Simulation summary

With r2SCAN+rVV10 with HSE06 band edges, we obtain for the cubic CdTe(110)/orthorhombic LaInO3(100) heterojunction a valence-band edge of CdTe above that of LaInO3 of 1.99 eV and a conduction-band edge of CdTe above that of LaInO3 of -1.07 eV.

With HSE06 + spin-orbit coupling, we obtain for the interface of GaAs with AlAs0.3125P0.6875 grown on GaAs(110) a conduction-band edge of AlAs0.3125P0.6875 above that of GaAs of -0.110 eV, a valence-band edge of GaAs above that of AlAs0.3125P0.6875 of 0.791 eV, a calculated band gap E_g of GaAs of 1.30 eV and a calculated band gap E_g of AlAs0.3125P0.6875 of 1.99 eV.